Rb4AuH3 in Pmmm
functional: r²SCAN+rVV10
hole effective mass along [100]: 0.92 m_e
m$_{h}$* along b: 1.4 m_e
hole effective mass along the c axis: 2.2 m_e

AgCdTeBr in R3m, rhombohedral
functional: r²SCAN+rVV10
effective mass of holes in the a–b plane: 0.42 m_e
hole effective mass along the c axis: 3.1 m_e

hexagonal La$_{2}$O$_{3}$ in P$\bar{3}$m1, trigonal
functional: r²SCAN
effective mass of holes in the a–b plane: 4.4 m_e
hole effective mass along the c axis: 1.3 m_e

C$_{12}$H$_{22}$N$_{4}$ in P$\bar{1}$, triclinic
functional: r²SCAN+rVV10
effective mass of holes at 2° to the a-axis: 1.2 m_e
m$_{h}$ at 5° to the (001) plane normal: 32 m_e
m$_{h}$* (2° from b*): 39 m_e

YTeAt in Pmmn, orthorhombic
functional: r²SCAN+rVV10
hole effective mass along [100]: 0.26 m_e
m$_{h}$* along b: 0.59 m_e
hole effective mass along the c axis: 3.4 m_e

SrNbAsO6 in P312
functional: r²SCAN
effective mass of holes in the a–b plane: 13 m_e
hole effective mass along the c axis: 5.5 m_e

C11H15N5O2 in P-1
functional: r²SCAN+rVV10
effective mass of holes at 4° to the a-axis: 2.8 m_e
m$_{h}$* (13° from b*): 4.5 m_e

RbLuBeSe3 in Cmcm
functional: r²SCAN+rVV10
hole effective mass along [100]: 0.22 m_e
hole effective mass along the c axis: 2.5 m_e
m$_{h}$* along b: 4.0 m_e

weissbergite (TlSbS$_{2}$) in P$\bar{1}$, triclinic
functional: r²SCAN+rVV10
hole effective mass along a direction 10° from [11$\bar{1}$]: 0.41 m_e
hole mass 26° off the bc-plane normal: 0.53 m_e
m$_{h}$* (13° from b*): 1.3 m_e

SrLaAlO4 in I4mm
functional: r²SCAN
effective mass of holes in the a–b plane: 2.3 m_e
hole effective mass along the c axis: 1.4 m_e

C8H8N6O3 in P-1
functional: r²SCAN+rVV10
hole effective mass along a direction 18° from [01$\bar{1}$]: 2.9 m_e
hole effective mass along a direction 17° from [011]: 4.5 m_e
hole mass 9° off the bc-plane normal: 9.2 m_e

RbNaPH in P3m1, trigonal
functional: r²SCAN+rVV10
effective mass of holes in the a–b plane: 1.5 m_e
hole effective mass along the c axis: 3.5 m_e

RbPb$_{2}$YF$_{8}$ in Pmmm, orthorhombic
functional: r²SCAN
m$_{h}$* along b: 1.9 m_e
hole effective mass along the c axis: 2.1 m_e
hole effective mass along [100]: 4.1 m_e

Ag$_{2}$CuRhF$_{6}$ in P2$_{1}$/c, monoclinic
functional: r²SCAN
m$_{h}$ at 6° to the (001) plane normal: 1.9 m_e
effective mass of holes at 6° to the a-axis: 3.2 m_e
m$_{h}$* along b: 3.5 m_e

RaZnH$_{4}$ in Pnma, orthorhombic
functional: r²SCAN
m$_{h}$* along b: 1.2 m_e
hole effective mass along the c axis: 2.0 m_e
hole effective mass along [100]: 2.7 m_e

Rb$_{3}$TeO$_{3}$F$_{3}$ in R3, rhombohedral
functional: r²SCAN
effective mass of holes in the a–b plane: 31 m_e